DFT results

- Sn$_{2}$Cd$_{3}$S$_{2}$Se$_{3}$ (space group R3m), lattice fixed to that of Sn$_{2}$Ge$_{3}$S$_{2}$Se$_{3}$: PBEsol (remark: doubtful: it relaxed to a cell whose proportions differ from the given one's by over 8%) N(E) within ~0.2 eV of E$_{F}$ 0.089 states/eV per atom
- NiIr$_{7}$ (space group I4/mmm): WC N(E) within ~0.2 eV of E$_{F}$ 1.168 states/eV per atom
- RuP (space group Pnma), under 12 GPa pressure: TPSS N(E) within ~0.2 eV of E$_{F}$ 0.506 states/eV per atom
- NbWAgCu (space group Pmm2): r²SCAN N(E) within ~0.2 eV of E$_{F}$ 0.634 states/eV per atom, mean carrier speed at the Fermi energy 4.485 10⁵ m/s
- Y$_{3}$AgPd$_{2}$Si$_{2}$Ge (space group Amm2), +3% uniaxial deformation along [100]: PBEsol N(E) within ~0.2 eV of E$_{F}$ 0.569 states/eV per atom, E$_{strain}$ 4.965 meV per atom, stress along the uniaxial loading direction (positive for tension) 2.934 GPa
- Ir$_{8}$Ni (space group I4/mmm), -0.75% uniaxial deformation along [100]: LDA N(E) within ~0.2 eV of E$_{F}$ 1.079 states/eV per atom
- ZnSnAs2 (space group Cm): r²SCAN N(E) within ~0.2 eV of E$_{F}$ 0.031 states/eV per atom
- Fe$_{2}$YO (space group Imma), -1.5% uniaxial deformation along [010]: PBEsol N(E) within ~0.2 eV of E$_{F}$ 0.522 states/eV per atom, DOS spin polarization near E$_{F}$ -43.73 %, largest atomic spin magnetic moment 0.956 Bohr magnetons, stress along the uniaxial loading direction (positive for tension) -6.497 GPa
- NiAgPd$_{2}$Sn$_{2}$ (space group P3m1): r²SCAN N(E) within ~0.2 eV of E$_{F}$ 0.314 states/eV per atom
- CuZnO2 (space group P3m1): vdW-DF-cx N(E) within ~0.2 eV of E$_{F}$ 0.698 states/eV per atom, mean carrier speed at the Fermi energy 2.127 10⁵ m/s
- ordered In$_{0.5}$Ga$_{0.5}$As (space group R$\bar{3}$m), (11$\bar{2}$0)-plane biaxial strain: +1.5%: BLYP N(E) within ~0.2 eV of E$_{F}$ 0.568 states/eV per atom, mean carrier speed at the Fermi energy 7.433 10⁵ m/s
- ordered TiIn$_{0.8}$Ga$_{0.2}$ (space group P4/mmm), -3% uniaxial deformation along [110]: LDA N(E) within ~0.2 eV of E$_{F}$ 0.845 states/eV per atom
- IrCoAl$_{2}$ (space group P4/mmm), lattice fixed to that of IrCoGa$_{2}$: WC N(E) within ~0.2 eV of E$_{F}$ 0.350 states/eV per atom, mean carrier speed at the Fermi energy 3.688 10⁵ m/s, DOS spin polarization near E$_{F}$ 22.07 %, largest atomic spin magnetic moment 0.259 Bohr magnetons
- Sr$_{2}$IrRhZn$_{4}$ (space group Amm2): LDA N(E) within ~0.2 eV of E$_{F}$ 0.499 states/eV per atom
- PdSe (space group R$\bar{3}$m): vdW-DF3-opt2 N(E) within ~0.2 eV of E$_{F}$ 0.575 states/eV per atom, mean carrier speed at the Fermi energy 6.427 10⁵ m/s
- Pd$_{2}$Si (space group P$\bar{6}$2m), (11$\bar{2}$0)-plane biaxial strain: -1%: HSE06 N(E) within ~0.2 eV of E$_{F}$ 0.161 states/eV per atom, E$_{strain}$ 1.495 meV per atom, direction-averaged in-plane stress σ$_{ip}$ (positive for tension) -1.733 GPa
- Ir$_{3}$GaGe$_{2}$ (space group P6/mmm), lattice fixed to that of Co$_{3}$GaGe$_{2}$: HSE03 N(E) within ~0.2 eV of E$_{F}$ 0.311 states/eV per atom
- NiAg$_{4}$Al$_{5}$ (space group P3m1): LDA N(E) within ~0.2 eV of E$_{F}$ 0.370 states/eV per atom
- Ti$_{2}$WP$_{2}$ (space group P4/mbm): vdW-DF2 N(E) within ~0.2 eV of E$_{F}$ 0.634 states/eV per atom
- Sb$_{2}$Se$_{5}$ (space group C2/m): BEEF-vdW N(E) within ~0.2 eV of E$_{F}$ 0.056 states/eV per atom
- Ta5Pb2C3 (space group R-3m): r²SCAN N(E) within ~0.2 eV of E$_{F}$ 0.440 states/eV per atom
- Pt$_{2}$Co$_{2}$GeSi$_{3}$ (space group Pm), shear strain of +5.4% between the [001] and [010] directions: r2SCAN+rVV10 N(E) within ~0.2 eV of E$_{F}$ 0.207 states/eV per atom
- B1 CdO, (110)-plane biaxial strain: -1%: LDA N(E) within ~0.2 eV of E$_{F}$ 0.222 states/eV per atom, mean carrier speed at the Fermi energy 2.306 10⁵ m/s
- La$_{2}$MgN$_{3}$ (space group Immm): PBEsol N(E) within ~0.2 eV of E$_{F}$ 0.868 states/eV per atom